Simulation summary

baddeleyite-type HfO2, Si_{Hf}-v_{O} associate, 3-fold Hf-coordinated O site, mean distance 2.08 Å, total magnetic moment 0 μB for q = -2 and 1 μB for q = -3, metastable configuration for q = -3; HSE06 hybrid DFT (remark: it has rearranged away from the named sites; one charge is never the lowest (negative U); such energies were too low in their lab check); vertical photoionization energy (electron release from charge -3) 1.35 eV
cubic In2O3, v_{In}-F_{i} associate, on In bonded to 6 O at 2.19 Å on average, magnetization 2 μB per cell at charge 0 and 1 μB per cell at charge -1; r2SCAN meta-GGA (remark: the same atoms are lower as another defect; one charge is never the lowest (negative U); such energies were too low in their lab check); vertical photoionization energy (electron release from charge -1) 1.24 eV
diamond-cubic Ge (Fd-3m), N_{Ge}-O_{i} associate, net spin moment: 1 μB for charge 0, 0 μB for charge -1; r2SCAN meta-GGA (remark: such energies were too low in their lab check); vertical photoionization energy (hole release from charge 0) 0.42 eV
wurtzite ZnO (P63mc), Ag_{Zn}-v_{O} associate, net spin moment: 0 μB for charge +1, 1 μB for charge 0; HSE06 hybrid DFT (remark: one charge is never the lowest (negative U); such energies were too low in their lab check); vertical photoionization energy (electron release from charge 0) 1.85 eV; vertical emission energy if radiative (hole capture at charge 0) 0.69 eV
α-Al2O3 (R-3c), Ga_{Al}-H_{i} associate, net spin moment: 0 μB for charge -1, 1 μB for charge -2; r2SCAN meta-GGA (remark: such energies were too low in their lab check); vertical photoionization energy (electron release from charge -2) 1.79 eV; vertical emission energy if radiative (hole capture at charge -2) 5.36 eV
ordered Hf0.5Zr0.5O2 (Pc), Ge_{Hf} defect, net spin moment: 0 μB for charge 0, 1 μB for charge -1; HISS (remark: one charge is never the lowest (negative U); such values missed their lab check); vertical photoionization energy (electron release from charge -1) 3.77 eV
cubic Y2O3 (Ia-3), Ti on Y's site, on the Y site with 6 O neighbours at a mean 2.28 Å, net spin 1 μB at charge +2 and 0 μB at charge +1, in a metastable form at charge +1; DD-r2SCAN (remark: the host also self-traps holes; such values missed their lab check); vertical photoionization energy (hole release from charge +2) 2.62 eV
sinoite (Si2N2O), P_{Si} defect, net spin moment: 0 μB for charge -1, 1 μB for charge -2; r2SCAN meta-GGA (remark: it has rearranged away from the named sites; one charge is never the lowest (negative U); such energies were too low in their lab check); vertical photoionization energy (electron release from charge -2) 2.36 eV; vertical emission energy if radiative (hole capture at charge -2) 3.27 eV
monoclinic ZrO2, N_{O} defect, 3-fold Zr-coordinated O site, mean distance 2.09 Å, total magnetic moment 1 μB for q = +4 and 0 μB for q = +3, metastable configuration for q = +3; r2SCAN meta-GGA (remark: it has rearranged away from the named sites; one charge is never the lowest (negative U); the host also self-traps holes; such energies were too low in their lab check); vertical photoionization energy (hole release from charge +4) 2.66 eV
cubic MgO (Fm-3m), Sn_{Mg} defect, net spin moment: 0 μB for charge +2, 1 μB for charge +1; r2SCAN meta-GGA (remark: one charge is never the lowest (negative U); such energies were too low in their lab check); vertical photoionization energy (electron release from charge +1) 3.47 eV; vertical emission energy if radiative (hole capture at charge +1) 2.22 eV
wurtzite AlN (P63mc), Se on N's site, net spin 0 μB at charge +1 and 1 μB at charge 0; r2SCAN meta-GGA (remark: such energies were too low in their lab check); vertical photoionization energy (electron release from charge 0) 1.70 eV; vertical emission energy if radiative (hole capture at charge 0) 3.21 eV
β-Si3N4, C_{Si} defect, net spin moment: 1 μB for charge -3, 0 μB for charge -4; r2SCAN meta-GGA (remark: one charge is never the lowest (negative U); it has rearranged away from the named sites; the same atoms are lower as another defect; an unsure charge correction; such energies were too low in their lab check); vertical photoionization energy (electron release from charge -4) 2.32 eV; vertical emission energy if radiative (hole capture at charge -4) 2.67 eV
A-La2O3, Ti_{La} defect, net spin moment: 0 μB for charge -1, 1 μB for charge -2; HISS (remark: the spin is unsure; a lower electronic state was found; such values missed their lab check); vertical photoionization energy (electron release from charge -2) 1.59 eV
anatase TiO2 (I41/amd), Ni on Ti's site, net spin 2 μB at charge +2 and 1 μB at charge +1; HSE06 hybrid DFT (remark: the same atoms are lower as another defect; the host also self-traps holes; such energies were too low in their lab check); vertical photoionization energy (hole release from charge +2) 1.80 eV
2H-WS2, Cl_{S} defect, net spin moment: 0 μB for charge +1, 1 μB for charge 0; DD-r2SCAN (remark: such values missed their lab check); vertical photoionization energy (electron release from charge 0) 0.80 eV; vertical emission energy if radiative (hole capture at charge 0) 0.71 eV
monoclinic Ga2O3, Zr_{Ga}-v_{Ga} associate, first Ga site 4-coordinate by O, mean 1.84 Å, second Ga site 4-coordinate by O, mean 1.84 Å, spin-only moments 2 μB (charge +2) and 1 μB (charge +1); HSE06 hybrid DFT (remark: the same atoms are lower as another defect; one charge is never the lowest (negative U); the pair isn't bound at some charges; the host also self-traps holes; such energies were too low in their lab check); vertical photoionization energy (hole release from charge +2) 3.75 eV
diamond cubic Si (Fd-3m), S on Si's site next to interstitial O, net spin 1 μB at charge +1 and 0 μB at charge 0, in a metastable form at charge 0; DD-r2SCAN (remark: such values missed their lab check); vertical photoionization energy (electron release from charge 0) 0.48 eV; vertical emission energy if radiative (hole capture at charge 0) 0.66 eV
wurtzite GaN, Fe_{Ga}-Sn_{Ga} associate, spin-polarized, total moment 5 μB at charge state +1 and 4 μB at charge state 0, not the lowest-energy structure but a metastable one at charge state 0; r2SCAN meta-GGA (remark: such energies were too low in their lab check); vertical photoionization energy (electron release from charge 0) 0.82 eV; vertical emission energy if radiative (hole capture at charge 0) 1.55 eV
4H-SiC, P_{C}-P_{Si} associate, at the h site of C and the k site of Si, spin moment 1 μB in charge state +1 and 0 μB in charge state 0; r2SCAN meta-GGA (remark: one charge is never the lowest (negative U); such energies were too low in their lab check); vertical photoionization energy (electron release from charge 0) 1.29 eV; vertical emission energy if radiative (hole capture at charge 0) 1.32 eV; vertical photoionization energy (hole release from charge +1) 2.59 eV
alpha-quartz SiO2 (P3221), Hf_{Si}-Na_{i} associate, net spin moment: 1 μB for charge 0, 0 μB for charge -1; DD-r2SCAN (remark: one charge is never the lowest (negative U); such values missed their lab check); vertical photoionization energy (electron release from charge -1) 6.13 eV; vertical emission energy if radiative (hole capture at charge -1) 4.45 eV